First-principles data

RPBE on r2SCAN geometries gives the recoil ejection of F from the surface of (100)-oriented Si (2×1 reconstruction, starting termination of one H per dimer atom, subsequent HF uptake of 3.4 nm⁻²) (F recoil perpendicular to and away from the surface, outermost site, 1 F–Si surface bond, cell area 1.18 nm², 0 K) (remark: the same calculation in r2SCAN missed its lab check on differences between elements' cohesive energies) an unrelaxed removal energy of neutral F (all atoms fixed) of 6.41 eV.
r2SCAN gives N on O's site near the interface of Al2O3 on GaN(0001) (0.8 Å into the amorphous Al2O3 from interface 1, the Ga face, (0001), of GaN against Al2O3, at a site bonded to 2 Al + 1 Ga, Fermi level at the VBM of GaN, against N2 molecules and O2 molecules) (remark: one site in one model; not checked against measurements) a formation energy, charge state +1 of 4.70 eV, a formation energy, charge state 0 of 4.93 eV and a formation energy, charge state -1 of 5.71 eV.
r2SCAN on HSE06 geometries predicts that a substitutional Cl impurity at the O site (Cl_O) in bixbyite yttrium(III) oxide (charge 0, spin 1/2, about C1 symmetry, nucleus: Cl with 4 Y at 2.53 to 2.75 Å and 1 O at 2.89 Å, part of the defect, 2.64 Å from the atom with the most spin) has a ³⁵Cl quadrupole coupling constant of -5.87 MHz and a ∫(ρ↑ − ρ↓) dV over the atom's Voronoi cell of 0.009 electrons.
HSE06 on r2SCAN geometries predicts that an In atom (bonded to 6 O; 3.02 Å from the defect) at interstitial H (charge -1; as H on metal; nearest metals In at 1.8 Å, In at 1.9 Å, In at 2.9 Å, In at 3.0 Å and Ga at 3.7 Å) in amorphous In-Ga oxide (In:Ga = 2:1) (remark: such values missed their lab check, which had only other elements; a learned potential made the glass; usually not the lowest form at this charge) has a C_Q (e²qQ/h) of ¹¹⁵In of 183 MHz.
HSE06 on r2SCAN+rVV10 geometries predicts that wz-Al₀.₇₅Sc₀.₂₅N:Mg,Zr with 4.17% Mg and 4.17% Zr as percentages of all cation sites (fully relaxed, one Al₃₂Sc₁₂Zr₂Mg₂N₄₈ SQS, lowest unconstrained polarization switching pathway found for 48 f.u.) has a computed energy band gap (at the transition state) of 3.95 eV.
harmonic transition-state theory on optB88-vdW//rev-vdW-DF2 predicts that the reaction SiH3N(CH3)2* → N(CH3)2* + SiH3* on Si-terminated CoSi2(111) precovered with 4.0 (Cp) per nm² (in-plane cell area 1.49 nm²) (remark: the same calculation in rev-vdW-DF2 missed its lab check on clean surfaces' barriers; the layer has a lower arrangement that the search missed; the barrier may be too high, as the path starts above the reactants' lowest state; the barrier may be too low, as DFT didn't follow the whole path; may be too fast, as any rise to the separated fragments isn't counted) has a log10 of the reactive sticking probability at 300 °C, assuming no blocking by the layer of -20.2.
r2SCAN predicts that an O atom (bonded to 3 In and 1 Ga; 2.81 Å from the defect) at an O vacancy (charge +2; the missing O was bonded to 2 In and 1 Ga; nearest metals Ga at 2.1 Å, In at 2.4 Å, In at 2.4 Å, In at 3.5 Å and Ga at 3.7 Å) in amorphous multicomponent oxide with In, Ga and Zn cations in a mole ratio of 3:2:1 (remark: not checked against measurements; a learned potential made the glass; without the cell's charged background, about 0.2 eV higher per unit of positive charge; with the core hole its sign may differ) has an initial-state O 1s core-level shift (CLS) from the mean O binding energy in the defect-free film of 1.07 eV and an initial-state contribution to the O 1s binding energy shift, referenced to the same atom with no defect present of 0.43 eV.
r2SCAN gives aluminium arsenide [F4̄3m, No. 216] (uniaxial tension along [100] superimposed on a constant hydrostatic pressure of 8 GPa, other stress components relaxed, stress and strain relative to the hydrostatic state) (remark: past the first instability in r2SCAN) a deformation enthalpy at 22.5% elongation of 324.9 meV atom⁻¹, a deformation enthalpy at 25% elongation of 403.0 meV atom⁻¹, a deformation enthalpy at 27.5% elongation of 487.4 meV atom⁻¹, a deformation enthalpy at 30% elongation of 575.0 meV atom⁻¹, a deformation enthalpy at 32.5% elongation of 662.2 meV atom⁻¹ and a deformation enthalpy at 35% elongation of 742.7 meV atom⁻¹.
r2SCAN + harmonic transition-state theory predicts that a regular Ga-O bond near the interface of Al₂SiO₅ on GaN(0001) (0.1 Å into the amorphous Al2SiO5 from interface 1, the Ga face, (0001), of GaN against Al2SiO5, total charge 0, reaction: Ga-O + H2 → Ga-H + H-O) (remark: one path at one site in one model; only H's modes are counted, with one too many at the saddle; no tunnelling; not checked against measurements) has a H/D KIE for the forward step at 125 °C of 1.1 and a H/D KIE for the forward step at 400 °C of 1.1.
r2SCAN predicts that an O atom (bonded to 1 In and 2 Ga; 3.65 Å from the defect) at an O vacancy (charge +2; the missing O was bonded to 2 Ga and 2 Zn; nearest metals Ga at 2.1 Å, Zn at 2.2 Å, Zn at 2.3 Å, Ga at 2.4 Å and In at 3.4 Å) in amorphous InGaZnO4 (cooled at 3 K/ps) (remark: such values missed their lab check; a learned potential made the glass) has a C_Q (e²qQ/h) of ¹⁷O of 5.31 MHz and an electric field gradient asymmetry parameter of 0.22.
ωB97M-V//r2SCAN+rVV10 gives the reaction Al(HCOO)2* + F* + HCOOH(g) → Al(HCOO)3* + HF(g) at a top Al atom (originally bonded to 5 F) on α-AlF₃(112̄0) (surface area of 1.39 nm² per cell) (remark: not checked against measurements; a state may be metastable) a reaction energy of the ligand uptake step of -0.18 eV.
HSE06-D3(BJ) on r2SCAN+rVV10 geometries predicts that a van der Waals heterostructure of monolayer SnSe₂ on polar monolayer In₂Te₃ (α-In₂Se₃ structure) (√3×√3 polar layer rotated 30° and strained to the 2×2 SnSe₂ lattice, octahedrally coordinated side toward the overlayer, polarization away from it) (remark: not checked against measurements) has a ΔV (vacuum above minus vacuum below) of -1.010 V.